{"compound": "La4HfIr3O14", "space_group": "#166", "method": "r²SCAN", "cell volume per atom [Å³ per atom]": 13.4}
{"compound": "Ta18As5Se4", "space_group": "#129", "method": "r²SCAN+rVV10", "cell volume per atom [Å³ per atom]": 18.1}